First-principles data

With ωB97M-V//r2SCAN+rVV10 with a CCSD(T) cluster correction, we obtain for the ligand transfer F* + SiCl2(CH3)2 → Cl* + SiFCl(CH3)2, which hands Cl to a top Si atom (originally bonded to 3 O and 1 F) on amorphous SiO2 with 4.1 F per nm² (1.45 nm² cell) (remark: r2SCAN+rVV10 missed its lab check on barriers; one patch of a glass that a learned potential made) an E(TS) − E(adsorbed state) of 2.11 eV, a saddle-point energy relative to the separated reactants of 1.53 eV, an activation energy of the reverse reaction, measured from the adsorbed products of 1.66 eV and an overall activation barrier including product desorption (maximum energy increase from any state to a subsequent one) of 2.11 eV.
With rev-vdW-DF2//r2SCAN+rVV10, we obtain for the etch step (*Si)2(*SiF)SiF + ClF(g) → (*Si)(*SiF)SiF2 + *SiCl (ClF breaking the Si-Si back bond) on (2×1)-reconstructed Si(100) surface with each dimer atom capped by a single F (1.18 nm² cell) (remark: r2SCAN+rVV10 missed its lab check on barriers; a lower path may exist) an E_act (adsorbed reactants → TS) of 0.24 eV, a saddle-point energy relative to the separated-reactant asymptote of -0.02 eV, a reverse activation energy of 3.71 eV and an overall activation barrier ΔE‡ (largest uphill difference between any state and a subsequent one) of 0.24 eV.